HSE06 on r2SCAN geometries gives an O atom (bonded to 1 In and 3 Zn; 3.33 Å from the defect) at an O vacancy holding one H (charge +1; as H on metal; the missing O was bonded to 2 In and 1 Zn; nearest metals Zn at 1.8 Å, In at 2.0 Å, In at 2.3 Å, In at 3.2 Å and Zn at 3.5 Å) in amorphous In-Zn oxide (In:Zn = 1:2) (remark: such values missed their lab check; a learned potential made the glass) a ¹⁷O C_Q of -3.97 MHz.
PBEsol gives a single Co adatom on Ru(0001) with Pd in a quarter of its top layer (remark: not checked against measurements; the added element's arrangement is assumed) a ΔE_hop, easy direction of 0.884 eV.
r2SCAN predicts that Zr on Hf's site next to interstitial H in HfO2 in Pca21 (charge +1, C1 symmetry, atom: the defect's H, with 1 O, 1 Zr and 1 Hf as neighbours) has an on-site force constant along the stiffest axis (all other atoms fixed) of 44.5 eV/Å², an on-site force constant along the intermediate principal axis (all other atoms fixed) of 3.30 eV/Å², a lowest eigenvalue of the single-atom Hessian (all other atoms frozen) of 2.28 eV/Å² and a decrease in harmonic zero-point energy on replacing hydrogen with deuterium of 92 meV.
r2SCAN gives dissolved La in ZrB2 in P6/mmm (rich limits set by the pure elements or spontaneous vacancies, ignoring other compounds) (remark: this method missed its lab check; may not be converged with the cell's size; this route is in doubt) a Zr-rich equilibrium activation enthalpy of diffusion via V_Zr, with its most stable site as the zero of energy of 11.00 eV and an equilibrium Ea for Zr-vacancy-assisted diffusion from the ground-state site, B-rich of 7.80 eV.
r2SCAN gives an extra Mo atom in amorphous Al2SiO5 (charge +2, mean over cells' lowest sites) (remark: this method missed its lab check; a learned potential made the glass) a nearest-neighbor distance of Mo of 2.12 Å.
harmonic transition-state theory on rev-vdW-DF2 gives the reaction Ni(CH2CHCH2)(Cp)* → Ni(CH2CHCH)(Cp)* + H* on Al/Ni-terminated NiAl(110) precovered with 2.1 CH3CH(CH2)CH3 per nm² (simulation cell of 0.94 nm² in the surface plane) (remark: this method missed its lab check on clean surfaces' barriers; may be too fast, as any rise to the separated fragments isn't counted) a 200 °C forward rate constant, log10(k/s⁻¹) of 3.2, a 300 °C forward rate constant, log10(k/s⁻¹) of 4.8, a 400 °C forward rate constant, log10(k/s⁻¹) of 5.9 and a log10 of the reactive uptake coefficient at 300 °C, excluding site blocking by the layer of -6.4.
r2SCAN on r2SCAN+rVV10 geometries gives the reaction As-Se + HCl → As-Cl + H-Se of one molecule with one As-Se bond in As2Se3 glass (a single typical 2.41 Å bond between the attacked As (bound to 3 Se) and the leaving Se (bound to 2 As, bond angle 93°)) (remark: barely checked against measurements; a learned potential made the glass; probably about 0.2 eV too low, to judge by coupled cluster on molecules; the highest of 2 saddles) an energy of the transition state with respect to the separated reactants (free molecule and glass) of 1.27 eV.
LAK on r2SCAN geometries gives a Ga atom (bonded to 4 O; 3.02 Å from the defect) at interstitial H (charge -1; as a hydroxyl; nearest metals Ga at 2.6 Å, Ga at 2.7 Å, In at 2.9 Å, Ga at 3.0 Å and Ga at 3.4 Å) in InGaZnO4 in the amorphous phase (remark: such values missed their lab check; a learned potential made the glass; metals trap two of the electrons, and in HSE06 such forms are almost never as stable as charge +1; includes a lasting rearrangement of the glass) a quadrupole interaction constant C_Q of the ⁷¹Ga nucleus of -28.0 MHz.